Calculated properties

[B3LYP-D4/C-PCM] first intermediate in the aqueous cleavage of the Si-Ge bond of Si(OSiH3)3-GeH3 (a cluster model of SiGe under its native oxide) by HF2⁻, 3 further explicit waters, etchant at 1 mol/L, associative path; at this point: adduct: Si-Ge distance (bond to the leaving group) = 2.397 Å, Si-F distance (new bond) = 1.788 Å, angle between the new bond and the bond to the leaving group = 86 degrees
[B3LYP-D4/C-PCM] first intermediate in the aqueous cleavage of the Si-Ge bond of Si(GeH3)(OH)2-GeH3 (a cluster model of SiGe) by HF with HCl, 3 further explicit waters, etchant at 1 mol/L, its parts already together, associative path; at this point: adduct: Si-Ge distance (bond to the leaving group) = 2.522 Å, Si-F distance (new bond) = 1.759 Å, angle between the new bond and the bond to the leaving group = 180 degrees
[B3LYP-D4/C-PCM] TS1 for aqueous H₃PO₄-assisted Si–Ge hydrolysis of the SiGe model cluster Si(GeH₃)(OH)₂-GeH₃, 3 further explicit waters, etchant at 1 mol/L, associative path; at this point: Si-O forms: Si-Ge distance (bond to the leaving group) = 2.469 Å, magnitude of the imaginary frequency = 50 cm-1, Si-O distance (forming bond) = 2.149 Å, angle between the forming bond and the bond to the leaving group = 178 degrees
[B3LYP-D4/C-PCM] the third transition state in the aqueous cleavage of the Si-Ge bond of SiH2(GeH3)-GeH3 (a cluster model of SiGe) by HF2⁻, 3 further explicit waters, etchant at 1 mol/L, associative path; at this point: Si-F forms and H transfer: Si-Ge distance (bond to the leaving group) = 4.186 Å, magnitude of the imaginary frequency = 140 cm-1, Si-F distance (forming bond) = 2.389 Å, angle between the forming bond and the bond to the leaving group = 100 degrees
[B3LYP-D4/C-PCM] transition state 2 for aqueous-phase rupture of the Si–Ge bond by F⁻ in a SiF₃-GeH₃ cluster representing SiGe, 3 further explicit waters, etchant at 1 mol/L, associative path; at this point: Si-O forms: Si-Ge distance (bond to the leaving group) = 2.404 Å, magnitude of the imaginary frequency = 73 cm-1, Si-O distance (forming bond) = 2.671 Å, angle between the forming bond and the bond to the leaving group = 79 degrees
[B3LYP-D4/C-PCM] the second transition state in the aqueous cleavage of the Si-Ge bond of Si(OSiH3)2(GeH3)-GeH3 (a cluster model of SiGe under its native oxide) by HF, 3 further explicit waters, etchant at 1 mol/L, associative path; at this point: Si-Ge breaks: Si-Ge distance (bond to the leaving group) = 2.730 Å, magnitude of the imaginary frequency = 69 cm-1
[B3LYP-D4/C-PCM] the first intermediate in the aqueous cleavage of the Si-Ge bond of Si(GeH3)(OH)2-GeH3 (a cluster model of SiGe) by HF2⁻, no further explicit waters, etchant at 1 mol/L, associative path; at this point: adduct: Si-Ge distance (bond to the leaving group) = 2.407 Å, Si-F distance (new bond) = 1.782 Å, angle between the new bond and the bond to the leaving group = 89 degrees
[B3LYP-D4/C-PCM] the second transition state in the aqueous cleavage of the Si-Ge bond of SiH2(OH)-Ge(SiH3)3 (a cluster model of SiGe) by F⁻, 3 further explicit waters, etchant at 1 mol/L, associative path; at this point: Si-Ge breaks: Si-Ge distance (bond to the leaving group) = 2.585 Å, magnitude of the imaginary frequency = 106 cm-1